DFT results

Within DFT (r2SCAN), SrRhZnIn [R3m] is found to have a volume of 24.3 Å³ per atom. NbAl2W12 [I4/m] was studied in DFT (r2SCAN), where its density equals 16.40 g/cm³, its mean distance to the nearest neighbour equals 2.707 Å, its lattice constant a equals 7.070 Å, its lattice constant c equals 9.535 Å, its mean distance from Al to its 14 nearest neighbours equals 2.928 Å and its mean distance from Nb to its 14 nearest neighbours equals 2.940 Å. Within HSE06+SOC, a Hf substitutional on Al in AlSb (1 in 27) is found to have a calculated widest gap near the Fermi level of 0.762 eV, a net spin moment of the cell of 0.996 μB, a largest spin moment on one atom of 0.490 μB and a largest orbital moment on one atom, in size of 0.133 μB. As measured, undoped AlSb (F-43m) has a band gap of 1.65 eV (indirect). Within optPBE-vdW, a neutral Ir-on-Zn antisite (14-fold site) in Ir4Zn3Si [I4/mmm] (32-atom cell, from the pure elements) (remark: doubtful: it includes the strain energy of another functional's geometry) is found to have a formation energy of 1.79 eV. Within WC, Cu2HPS4 [P1] (remark: doubtful: it includes the strain energy of another functional's geometry) is found to have a formation energy of -0.26 eV per atom. Zn substituting for Cu in PdCu4In [F-43m] (1 in 16) was studied in SevenNet-l3i5 (machine-learned potential), where its substitution energy equals -0.31 eV. Hf substituting for Ti in TiRu2NiAl2 [P4mm] (1 in 4) was studied in r2SCAN+SOC, where its substitution energy equals 0.33 eV. Within HISS+SOC, a (11-20)-oriented surface of BaCu2In [R-3m] (9.0 Å film) is found to have a work function of 3.21 eV. Within r2SCAN+SOC, a (010)-oriented surface of HfW3C4 [C2/m] (7.8 Å film) (remark: doubtful: it includes the strain energy of another functional's geometry) is found to have a surface energy of 2.93 J/m². Within DFT-PBEsol, Fe2MnSnN [P4/mmm] (remark: doubtful) is found to have a lattice constant a of 3.834 Å and a lattice constant c of 3.834 Å. Within DFT (r2SCAN), the (100) surface of RhNiCu2 [I-4m2] (7.3 Å film) (remark: doubtful) is found to have a work function of 4.84 eV. The (110) surface of HgZnO2 [I-42d] (3.5 Å film) was studied in DFT-PBEsol, where its electron affinity equals 4.45 eV. Fe substituting for Ni (16-fold site) in UNi5 [F-43m] (1 in 20) was studied in DFT-PBEsol (remark: doubtful: the moment doesn't fit the electron count, so bands are partly filled on this k-mesh), where its calculated gap between filled and empty levels equals 0.000 eV. An O substitutional on N (next to 4 Sc and 2 Y) in Y2Sc5AlN8 [C2/m] (1 in 16) was studied in hybrid DFT (HSE06) (remark: doubtful: it includes the strain energy of another functional's geometry), where its substitution energy equals -2.99 eV. Within r2SCAN+D3(BJ), a Sb substitutional on Si in SiS2 [P21/c] (1 in 12) is found to have a substitution energy of 2.67 eV. CaNiPd3Ga6 [P-6m2] was studied in DFT-PBEsol, where its density of states within about 0.4 eV of the Fermi level equals 0.360 states/eV per atom, its highest zone-centre vibration of the computed cell equals 217.3 cm⁻¹ and its energy of mixing from CaPd4Ga6 and CaNi4Ga6 in the P-6m2 structure equals -13.42 meV/atom. A vanadium substitutional on Ir in Cu3Au-type NbIr3 (1 in 24) was studied in r2SCAN+rVV10, where its density of states within about 0.4 eV of the Fermi level equals 0.442 states/eV per atom. Within PET-OMat-S (machine-learned potential), TaNbGe4 [C2/m] is found to have a formation energy of -0.22 eV per atom. Within DFT-PBEsol, a (10-11)-oriented film of Co2PtNi2 (about 9 Å thick (on the ordered crystal's own axes), with Fe for the outermost Co) is found to have a mean distance to the nearest neighbour of 2.408 Å, a height between the outermost atoms of 7.922 Å and a distance from a replaced site to the nearest atom of the rest of the film of 2.368 Å. The neutral C self-interstitial in Hf3Ta2NbC6 [P-1] (24-atom cell, from the pure elements) was studied in OFR2 (remark: doubtful: it includes the strain energy of another functional's geometry), where its formation energy equals 4.45 eV. Zn substituting for In in In2Bi2Te5 [P-3m1] (1 in 8) was studied in rVV10, where its substitution energy equals 0.04 eV. A (100)-oriented surface of SrNi2ZnF8 [Cmmm] (10.2 Å film) was studied in DFT (r2SCAN), where its electron affinity equals 5.43 eV. Within PET-MAD-S 1.6 (machine-learned potential), a neutral Sc interstitial in Sc3Pt2Sn3 [P31m] (24-atom cell, from the pure elements) is found to have a formation energy of 1.24 eV. Within DFT-PBEsol, a (11-20)-oriented surface of Na2Nb2Se3S [P3m1] (8.7 Å film) is found to have an electron affinity of 4.00 eV. Within hybrid DFT (HSE06), a (10-10)-oriented surface of Pd7Ag2 [P-31m] (8.3 Å film) is found to have a calculated band gap of 0.00 eV. AgIn2SbTe2 [Cmc21] was studied in PET-MAD-S 1.6+D3(BJ) (machine-learned potential) (remark: without LO-TO splitting), where its highest zone-center phonon frequency equals 191 cm⁻¹. Within PET-MAD-S 1.6 (machine-learned potential), In4Ga4SeSTe6 [Pm] is found to have a volume of 26.3 Å³ per atom. PtAgCu2 [R-3m] was studied in BEEF-vdW (remark: doubtful: it includes the strain energy of another functional's geometry), where its formation energy equals 0.01 eV per atom. Neutral S on the Te site (site 1 of 2) in Ag2Ga2STe3 [C2] (32-atom cell, from the pure elements) was studied in r2SCAN+D3(BJ)-ATM, where its formation energy equals -0.46 eV. The (010) surface of BaCo2Ga5 [Immm] (10.3 Å film) was studied in hybrid DFT (HSE06) (remark: doubtful: it includes the strain energy of another functional's geometry), where its surface energy equals 1.06 J/m². A Ni substitutional on Ir (next to 6 Al, 2 Ir and 3 Ta) in TaIrAl [P-62m] (1 in 9) was studied in DFT (r2SCAN), where its density of states within about 0.4 eV of the Fermi level equals 0.445 states/eV per atom. Within DFT (r2SCAN), a (100)-oriented surface of Ba3Pb5 [Cmcm] (11.1 Å film) is found to have a density of states within about 0.2 eV of the Fermi level of 0.508 states/eV per atom.